DFT results

B3LYP-D4/C-PCM with 12 explicit outer waters run on [Ru(HO2)2(OH)(H2O)3] dissolved in water, octahedral, doublet, ligand bound by 2 O, protonated at O ×2; ligand, in any protonation state: peroxide finished: ⟨r(Ru–O_lig)⟩ = 1.985 Å, average Ru–O(hydroxide) bond length = 2.001 Å, mean Ru–O(water) bond distance = 2.114 Å, number of H-bonds donated by the solute to the outer waters = 6, n_HB accepted from outer-shell waters = 7